Simulation summary

aqueous cleavage of the Si-N bond of Si(OH)3-N(SiH3)2 (a cluster model of silicon nitride) by HO2⁻ (keeping its O-O bond), 3 additional explicit water molecules, 1 M etchant, associative mechanism; LC-ωPBE-D3(BJ)/SMD//B3LYP-D4 (remark: this method missed its lab check); Gibbs energy of the reactant complex relative to the separated reactants (25 °C) -16.9 kJ/mol; Gibbs energy of the first transition state relative to the separated reactants (Si-O forms, 25 °C) 27.9 kJ/mol; Gibbs energy of the first intermediate relative to the separated reactants (adduct, 25 °C) 15.7 kJ/mol; Gibbs energy of the second intermediate relative to the separated reactants (adduct, 25 °C) 52.7 kJ/mol; Gibbs energy of the product complex relative to the separated reactants (25 °C) -17.7 kJ/mol
aqueous cleavage of the Si-Si bond of Si(OSiH3)(SiH3)(OH)-SiH3 (a cluster model of silicon with oxygen) by HF, 3 additional explicit water molecules, 1 M etchant, associative mechanism; ωB97M-V/C-PCM//B3LYP-D4 (remark: this method missed its lab check); Gibbs energy of the reactant complex relative to the separated reactants (25 °C) 21.5 kJ/mol; Gibbs energy of the intermediate relative to the separated reactants (adduct, 25 °C) 63.9 kJ/mol; Gibbs energy of the second transition state relative to the separated reactants (Si-Si breaks and 3 H transfers, 25 °C) 84.2 kJ/mol; Gibbs energy of the product complex relative to the separated reactants (25 °C) -113.8 kJ/mol
hydrolysis of the Ta–O bond in the Ta₂O₅ cluster model TaO(OH)₂-OTaO(OH)₂ by H2O in aqueous solution, hydrolytic cleavage in neat water with 3 additional explicit waters; ωB97M-V/SMD//B3LYP-D4 (remark: this method missed its lab check; includes the metal's uptake of water; the metal may hold too few waters; forms with a further bridge, which can be much lower, were left out); Gibbs energy of the reactant complex relative to the separated reactants (25 °C) -69.3 kJ/mol; Gibbs energy of the transition state relative to the separated reactants (Ta-O breaks, 25 °C) -6.9 kJ/mol; Gibbs energy of the product complex relative to the separated reactants (25 °C) -49.5 kJ/mol
aqueous cleavage of the Sb-O bond of Sb(OH)2-OSb(OH)2 (a cluster model of the native oxide of a III-V compound of Sb) by HF, 3 additional explicit water molecules, 1 M etchant, associative mechanism; ωB97M-V/C-PCM//B3LYP-D4 (remark: this method missed its lab check); Gibbs energy of the reactant complex relative to the separated reactants (25 °C) 20.8 kJ/mol; Gibbs energy of the first intermediate relative to the separated reactants (adduct, 25 °C) 25.3 kJ/mol; Gibbs energy of the second transition state relative to the separated reactants (2 H transfers, 25 °C) 30.6 kJ/mol; Gibbs energy of the second intermediate relative to the separated reactants (adduct, 25 °C) -2.7 kJ/mol; Gibbs energy of the product complex relative to the separated reactants (25 °C) 6.7 kJ/mol
Si–Si oxidation by HO₂⁻(aq) in silicon modeled as the Si(SiH₃)F₂-SiH₃ cluster, reactants plus 3 explicit H2O, etchant conc. 1 M, multistep oxidative route; ωB97M-V/SMD//B3LYP-D4 (remark: this method missed its lab check); Gibbs energy of the reactant complex relative to the separated reactants (25 °C) 16.4 kJ/mol; Gibbs energy of the first intermediate relative to the separated reactants (adduct, 25 °C) 5.1 kJ/mol; Gibbs energy of the second transition state relative to the separated reactants (Si-O forms and Si-O breaks, 25 °C) 8.4 kJ/mol; Gibbs energy of the second intermediate relative to the separated reactants (with the bond whole, 25 °C) 5.3 kJ/mol; Gibbs energy of the third transition state relative to the separated reactants (Si-O forms and Si-O breaks, 25 °C) 15.5 kJ/mol; Gibbs energy of the third intermediate relative to the separated reactants (adduct, 25 °C) -48.5 kJ/mol
Si-O bond breaking by HF(aq) in SiO₂ modeled as a Si(OH)F₂-OSiH₃ cluster, 3 additional explicit water molecules, 1 M etchant, associative mechanism; r2SCAN-D4/SMD//B3LYP-D4 (remark: this method missed its lab check); Gibbs energy of the reactant complex relative to the separated reactants (25 °C) 14.0 kJ/mol; Gibbs energy of the first transition state relative to the separated reactants (Si-F forms and 2 H transfers, 25 °C) 29.0 kJ/mol; Gibbs energy of the first intermediate relative to the separated reactants (adduct, 25 °C) 2.1 kJ/mol; Gibbs energy of the second intermediate relative to the separated reactants (adduct, 25 °C) 25.7 kJ/mol; Gibbs energy of the third transition state relative to the separated reactants (Si-O breaks, 25 °C) 26.4 kJ/mol; Gibbs energy of the product complex relative to the separated reactants (25 °C) 13.4 kJ/mol
the aqueous cleavage of the Si-O bond of SiF3-OSiH3 (a cluster model of SiO2) by water (helped by H2SO4), 3 further explicit waters, etchant at 1 mol/L, its parts already together, associative path; LC-ωPBE-D3(BJ)/SMD//B3LYP-D4 (remark: this method missed its lab check); Gibbs energy of the reactant complex relative to the separated reactants (25 °C) 29.4 kJ/mol; Gibbs energy of the first transition state relative to the separated reactants (Si-O forms, 25 °C) 49.2 kJ/mol; Gibbs energy of the first intermediate relative to the separated reactants (adduct, 25 °C) 25.7 kJ/mol; Gibbs energy of the second intermediate relative to the separated reactants (adduct, 25 °C) 38.3 kJ/mol; Gibbs energy of the third transition state relative to the separated reactants (H transfer, 25 °C) 41.5 kJ/mol; Gibbs energy of the third intermediate relative to the separated reactants (adduct, 25 °C) 35.9 kJ/mol
aqueous-phase reaction Si(SiH₃)(SnH₃)(OH)-SiH₃ + OH⁻ (Si–Si cleavage, SiGeSn cluster model), 3 additional explicit water molecules, 1 M etchant, associative mechanism; PBE0-D3(BJ)/SMD//B3LYP-D4 (remark: this method missed its lab check); Gibbs energy of the reactant complex relative to the separated reactants (25 °C) -20.3 kJ/mol; Gibbs energy of the first transition state relative to the separated reactants (Si-O forms and H transfer, 25 °C) 36.5 kJ/mol; Gibbs energy of the first intermediate relative to the separated reactants (adduct, 25 °C) 33.3 kJ/mol; Gibbs energy of the second intermediate relative to the separated reactants (with the bond broken and a new group on the center, 25 °C) 11.0 kJ/mol; Gibbs energy of the third transition state relative to the separated reactants (H transfer, 25 °C) 10.6 kJ/mol; Gibbs energy of the product complex relative to the separated reactants (25 °C) -72.9 kJ/mol